Simulation summary

Crystal	Space group	Theory	States at the Fermi level [per eV per atom]
Ga5In4Ag	C2, no. 5	DFT-r2SCAN	0.38
Pd3Bi2Sb	Cmcm	DFT-r2SCAN	0.44
Sn3Pt12Ta	P4/mmm, no. 123	DFT-r2SCAN	0.20
WV8Hf3	P3m1, no. 156	DFT-r2SCAN	1.53
Ga4CuIrY2	Amm2, no. 38	DFT-r2SCAN	0.35
In3NbTi4	I4/mmm, no. 139	DFT-r2SCAN	0.48
Sr5AuZn4	P4/mmm	DFT-r2SCAN	0.68
Fe3Rh4In	P4/mmm	DFT-r2SCAN	0.63